Computed values

SiH(NMe2)3 adsorbed on Ge(100)-(2×1), with one OH and one H on each dimer, and every OH on the same side of the row, adsorbed as the whole molecule, 0.78 per square nanometre
functional: r2SCAN+rVV10
remark: at best metastable, as a reacted form is lower in r2SCAN+rVV10
net Bader charge on the adsorbate: 0.06 e
vacuum level shift on adsorption: -0.49 eV

SiH2Cl adsorbed on the Co/Si-terminated (100) surface of CoSi at an acetylacetonate precoverage of 2.6 nm⁻², 1.56 nm² cell, acac: acetylacetonate
functional: rev-vdW-DF2
net Bader charge on the adsorbate: 0.02 e
work function change on adsorption: 0.14 eV
highest harmonic wavenumber of the adsorbate: 2147 cm-1

SiMe3Cl adsorbed on bare α-Al2O3(1-102), adsorbed as the whole molecule, 0.82 per square nanometre
functional: r2SCAN+rVV10
remark: at best metastable, as a reacted form is lower in r2SCAN+rVV10
net Bader charge on the adsorbate: -0.01 e
vacuum level shift on adsorption: -0.75 eV

adsorbed Al(CH3)2Cl on IrAl(110) (mixed Al/Ir termination, CH3 precoverage 7.8 nm⁻²), 1.02 nm² surface supercell
functional: rev-vdW-DF2
net Bader charge on the adsorbate: 0.00 e
work function change on adsorption: 0.32 eV
highest harmonic wavenumber of the adsorbate: 3019 cm-1

SiH3N(CH3)2 adsorbed on the CH3-precovered Si-terminated TaSi2(10-12) surface (7.9 CH3/nm²), 1.53 nm² surface supercell
functional: rev-vdW-DF2
remark: the surface itself rearranges; an adsorbed state may be short-lived; it may split as it lands; the layer has a lower arrangement that the search missed
net Bader charge on the adsorbate: 0.01 e
work function change on adsorption: -0.14 eV
highest harmonic wavenumber of the adsorbate: 2998 cm-1

H2O adsorbed on Ru(10-15) precovered with 0.6 cymene per nm², 1.69 nm² cell, cymene: p-cymene
functional: rev-vdW-DF2
remark: the search may have missed a lower arrangement of the layer
net Bader charge on the adsorbate: 0.00 e
work function change on adsorption: 0.02 eV
highest harmonic wavenumber of the adsorbate: 3451 cm-1

Al(N(CH3)2)Cl adsorbed on Al-terminated D023-ZrAl3(110)
functional: rev-vdW-DF2
net Bader charge on the adsorbate: -0.63 e
work function change on adsorption (one adsorbate per 1.47 nm²): -0.01 eV
highest harmonic wavenumber of the adsorbate: 2979 cm-1

NH adsorbed on Si-terminated CoSi2(111) precovered with 9.9 N per nm², 1.12 nm² cell
functional: rev-vdW-DF2
remark: the surface itself rearranges; the layer rearranges into a higher form than its reference, and a lower one may exist; may include a further rebuilding of the surface
net Bader charge on the adsorbate: -1.41 e
work function change on adsorption: -0.45 eV
highest harmonic wavenumber of the adsorbate: 3391 cm-1

MoOCl4 adsorbed on Mo(321) already carrying 7.2 CH3 adsorbates per square nanometre, 1.11 nm² surface supercell
functional: rev-vdW-DF2
remark: the layer rearranges into a higher form than its reference, and a lower one may exist; the search may have missed a lower arrangement of the layer
net Bader charge on the adsorbate: -2.20 e
work function change on adsorption: 0.86 eV
highest harmonic wavenumber of the adsorbate: 583 cm-1

CH3 adsorbed on Rh(211) precovered with 5.6 Cl per nm², 1.07 nm² cell
functional: rev-vdW-DF2
net Bader charge on the adsorbate: -0.07 e
work function change on adsorption: 0.00 eV
highest harmonic wavenumber of the adsorbate: 3055 cm-1

SiHMe3 adsorbed on α-cristobalite SiO2(101) with 4.9 F per nm², adsorbed as the whole molecule, 0.61 per square nanometre
functional: r2SCAN+rVV10
net Bader charge on the adsorbate: 0.03 e
vacuum level shift on adsorption: -0.19 eV

MoH2Cp2 adsorbed on Si-terminated tetragonal MoSi2(112) precovered with 4.8 CH3 per nm², 1.65 nm² surface supercell
functional: rev-vdW-DF2
net Bader charge on the adsorbate: 0.07 e
work function change on adsorption: -0.25 eV
highest harmonic wavenumber of the adsorbate: 3170 cm-1

adsorbed SiH3 on dmap-precovered (1.9 nm⁻²) Ni/Si-terminated NiSi(111), 1.54 nm² cell, dmap: 1-dimethylamino-2-propoxide
functional: rev-vdW-DF2
remark: the layer has a lower arrangement that the search missed
net Bader charge on the adsorbate: -0.13 e
work function change on adsorption: 0.11 eV
highest harmonic wavenumber of the adsorbate: 2107 cm-1

atomic Si adsorbed on Si-terminated tetragonal WSi2(112) precovered with 4.8 Cl per nm², 1.24 nm² cell
functional: rev-vdW-DF2
net Bader charge on the adsorbate: 0.04 e
work function change on adsorption: -0.05 eV
highest harmonic wavenumber of the adsorbate: 262 cm-1

adsorbed cyclo-CCCH2CH2CCHCH2CH on the (100) surface of iridium
functional: rev-vdW-DF2
net Bader charge on the adsorbate: -0.54 e
work function change on adsorption (one adsorbate per 1.19 nm²): -0.97 eV
highest harmonic wavenumber of the adsorbate: 3021 cm-1

TiCp2 adsorbed on Si/Ti-terminated C54-TiSi2(131) (axes a < b < c)
functional: rev-vdW-DF2
remark: an adsorbate's ring lies on the surface, and has nearly left its metal
net Bader charge on the adsorbate: 0.04 e
work function change on adsorption (one adsorbate per 1.84 nm²): -0.52 eV
highest harmonic wavenumber of the adsorbate: 3142 cm-1